{"compound": "Ag3PO4", "space_group": "P-3m1", "system": "[11-20] axis strained uniaxially by +0.5%", "method": "DD-PBE0", "calculated band gap [eV]": 2.4}
{"compound": "KAlS2", "space_group": "R-3m", "method": "PET-OMAD-S (machine-learned potential)", "bulk modulus [GPa]": 55}
{"compound": "Sr2MgBN3", "space_group": "P4/mmm", "method": "GGA-PBEsol", "volume [Å³/atom]": 16}
{"compound": "hexagonal ZnSe", "system": "shear strain of +3.6% between the [11-20] and [1-100] directions", "method": "BLYP", "calculated band gap [eV]": 0.8, "measured": "unstrained ZnSe (wurtzite, P63mc): band gap = 2.8 eV (300 K, direct)"}
{"compound": "Sn2Pb3Se2Te3", "space_group": "R3m", "system": "uniaxial ε_[1-100] = -2.4%, ε⊥ = 0", "method": "r²SCAN", "remark": "without LO-TO splitting", "top optical phonon [cm-1]": 146}
{"compound": "ordered In0.75Al0.25P0.5As0.5", "space_group": "Amm2", "system": "[001] axis strained uniaxially by +1%", "method": "r²SCAN", "remark": "without LO-TO splitting", "top optical phonon [cm-1]": 360}
{"compound": "ordered InP0.2As0.4Sb0.4", "space_group": "C2/m", "system": "shear strain of +6.75% between the [001] and [010] directions", "method": "HSE", "calculated band gap [eV]": 0.0}
{"compound": "NiRu3Co4", "space_group": "C222", "method": "LDA", "density of states within about 0.2 eV of the Fermi level [states/eV per atom]": 1.521, "spin polarisation near the Fermi level [%]": -8.32, "largest spin moment on one atom [μB]": 1.072}
{"compound": "Sc3GaN4", "space_group": "I4/mmm", "method": "PET-OMat-S+D3(BJ) (machine-learned potential)", "lowest optical phonon at the zone centre (negative if imaginary) [cm⁻¹]": 99.49}
{"compound": "TiGeO4", "space_group": "Pmc2_1", "method": "r²SCAN", "lattice constant a [Å]": 3.656, "lattice constant b [Å]": 8.544, "lattice constant c [Å]": 4.856, "density [g/cm³]": 4.040, "mean distance to the nearest neighbour [Å]": 1.814}
{"compound": "3R-AgAlO2", "system": "at 6 GPa", "method": "r²SCAN", "remark": "doubtful: the k-mesh, or the interpolation on it, may be too coarse", "mean linear thermal expansion coefficient at 300 K [10⁻⁶/K]": 5.433, "thermal expansion coefficient along the c axis at 300 K [10⁻⁶/K]": 2.088, "mean Grüneisen parameter at 300 K": 1.169}
{"compound": "W5TaN6", "space_group": "P3m1", "method": "PET-OMat-S (machine-learned potential)", "remark": "without LO-TO splitting", "top optical phonon [cm-1]": 713}